DFT results

With r2SCAN, we obtain for MoW (space group P4/nmm) an interband imaginary permittivity ε″ at 0.5 eV of 29, an interband imaginary permittivity ε″ at 0.75 eV of 25, an interband imaginary permittivity ε″ at 1 eV of 22, an interband imaginary permittivity ε″ at 1.25 eV of 18, an interband imaginary permittivity ε″ at 1.5 eV of 20 and an interband imaginary permittivity ε″ at 2 eV of 29. Calculations on Y2MgSe (space group R-3m) with r²SCAN+rVV10 yield an interband imaginary permittivity ε″ at 0.5 eV of 28, an interband imaginary permittivity ε″ at 0.75 eV of 33, an interband imaginary permittivity ε″ at 1 eV of 29, an interband imaginary permittivity ε″ at 1.25 eV of 13, an interband imaginary permittivity ε″ at 1.5 eV of 9.9 and an interband imaginary permittivity ε″ at 2 eV of 16. Calculations on Ge2Ru3SiZr3 (space group P-62m) with r2SCAN yield an interband imaginary permittivity ε″ at 0.5 eV of 18, an interband imaginary permittivity ε″ at 0.75 eV of 21, an interband imaginary permittivity ε″ at 1 eV of 17, an interband imaginary permittivity ε″ at 1.25 eV of 20, an interband imaginary permittivity ε″ at 1.5 eV of 19 and an interband imaginary permittivity ε″ at 2 eV of 27. With r²SCAN+rVV10, we obtain for Ba2Sb3 (space group Immm) an interband imaginary permittivity ε″ at 3 eV of 11 and an interband imaginary permittivity ε″ at 5 eV of 6.5. With r2SCAN, we obtain for Hf2Ni12P7 (space group P-6) an interband imaginary permittivity ε″ at 0.5 eV of 101, an interband imaginary permittivity ε″ at 0.75 eV of 52, an interband imaginary permittivity ε″ at 1 eV of 36, an interband imaginary permittivity ε″ at 1.25 eV of 32, an interband imaginary permittivity ε″ at 1.5 eV of 23 and an interband imaginary permittivity ε″ at 2 eV of 15. With r2SCAN, we obtain for Fe2ScTi (space group P4/mmm) an interband imaginary permittivity ε″ at 3 eV of 14 and an interband imaginary permittivity ε″ at 5 eV of 8.5. With r2SCAN, we obtain for Au3Pt2Zn4 (space group C2/m) an interband imaginary permittivity ε″ at 0.5 eV of 56, an interband imaginary permittivity ε″ at 0.75 eV of 33, an interband imaginary permittivity ε″ at 1 eV of 29, an interband imaginary permittivity ε″ at 1.25 eV of 23, an interband imaginary permittivity ε″ at 1.5 eV of 15 and an interband imaginary permittivity ε″ at 2 eV of 11. With r2SCAN, we obtain for SrAg4In2Al (space group R-3m) an interband imaginary permittivity ε″ at 3 eV of 8.9 and an interband imaginary permittivity ε″ at 5 eV of 2.5.